Computed values

Within PBEsol, the solute Pd on the (111) surface of Cu (Fm-3m) (unreconstructed, with the A step (close-packed, with a square microfacet), on the vicinal (557) surface with terraces 12.4 Å wide, one Pd per 7.6 Å of step, relative to Pd in place of a top-layer Cu atom in the terrace's middle) (remark: not checked against measurements) is found to have a relative energy of the solute on a step-edge Cu lattice site of 0.08 eV, a site energy for substitution of a top-layer Cu atom at the foot of the step of -0.05 eV, a site energy E_site as an adatom attached to the step edge (bulk reference for the extra host Cu atom) of 0.49 eV and a terrace adatom site energy E_site (bulk reference for the extra host Cu atom) of 1.39 eV.
Li_i at the I3 (T2) stacking fault on (0001) in Si (P6_3/mmc) (+1 charge state, referenced to its preferred site in the bulk) was studied in r2SCAN (VASP) (remark: not checked against measurements), where its site energy at 0.0 Å from the fault center with 6 Si neighbors equals 0.015 eV, its site energy at 2.8 Å from the fault center with 4 Si neighbors equals 0.126 eV, its site energy at 3.5 Å from the fault center with 4 Si neighbors equals 0.126 eV and its site energy at 12.6 Å from the fault center with 6 Si neighbors equals 0.000 eV.
Ta on Sc's site at the antiphase boundary on (111) in Al3Sc (Pm-3m) (with a shift of 1/2[1-10], relative to its site in the bulk) was studied in r2SCAN (VASP) (remark: not checked against measurements; the reference site may not be converged), where its site energy ΔE with a coordination shell of 11 Al and 1 Sc, 1.2 Å from the central plane of the planar defect equals -0.492 eV, its site energy at 3.5 Å from the fault center with 12 Al neighbors equals -0.080 eV, its site energy at 5.9 Å from the fault center with 12 Al neighbors equals 0.020 eV and its site energy at 8.3 Å from the fault center with 12 Al neighbors equals -0.046 eV.
Within PBEsol on rescaled r2SCAN geometries (VASP), carbon on a gallium site at a coherent twin boundary (CTB) on (111) in GaP (F-43m) (rotational twin, +1 charge state, energy zero at its bulk site on the lower-energy side of the polar interface) (remark: not checked against measurements; uncertain by about 0.005 eV from the potential step across the fault) is found to have a site energy E_site in hexagonal (ABA) stacking at a distance of 1.2 Å from the central plane of the fault in the anion-face direction of 0.037 eV and a segregation energy in a cubic-stacked layer 2.0 Å from the fault centre towards the cation face of -0.035 eV.
Phosphorus replacing gold at the intrinsic stacking fault on the (111) plane in Au (Fm-3m) (relative to the bulk site) was studied in r2SCAN (VASP) (remark: not checked against measurements; a lower structure may be missing), where its site energy at 1.2 Å from the fault center (hexagonal stacking) equals -0.069 eV, its E_site at d = 3.6 Å from the fault center (cubic layer) equals -0.043 eV, its E_site at d = 6.0 Å from the fault center (cubic layer) equals -0.017 eV and its E_site at d = 10.7 Å from the fault center (cubic layer) equals -0.002 eV.
Within r2SCAN+rVV10 on rescaled PBEsol geometries, the Al impurity on the (111) surface of Co (Fm-3m) (close-packed B step (triangular riser) of the non-reconstructed (332) vicinal face, 11.3 Å terrace width, Al line density 1 per 7.3 Å of step, reference state: Al dopant in a topmost-layer Co site midway across the terrace) (remark: not checked against measurements) is found to have a relative energy of the solute on a step-edge Co lattice site of -0.17 eV, a site energy for substitution of a top-layer Co atom at the foot of the step of 0.49 eV, a site energy E_site as an adatom attached to the step edge (bulk reference for the extra host Co atom) of 0.23 eV and a terrace adatom site energy E_site (bulk reference for the extra host Co atom) of 1.01 eV.
Within r2SCAN (VASP), beryllium on a silver site at a coherent twin boundary (CTB) on (111) in Ag (Fm-3m) (relative to the bulk site) (remark: not checked against measurements) is found to have a site energy at 0.0 Å from the fault center (hexagonal stacking) of -0.013 eV, an E_site at d = 2.4 Å from the fault center (cubic layer) of 0.006 eV and an E_site at d = 4.8 Å from the fault center (cubic layer) of 0.000 eV.
Within PBEsol on rescaled r2SCAN geometries (VASP), Li interstitial at the (111) coherent twin boundary in BAs (F-43m) (rotation twin, charge state +1, relative to its most stable bulk site on the lower-energy side of the polar boundary) (remark: not checked against measurements; uncertain by about 0.005 eV from the potential step across the fault) is found to have a site energy at 2.4 Å from the fault center toward the cation face, next to 4 B of 0.018 eV and a relative defect energy ΔE at a site neighbouring 4 B, 3.1 Å from the fault mid-plane on the anion-face side of -0.001 eV.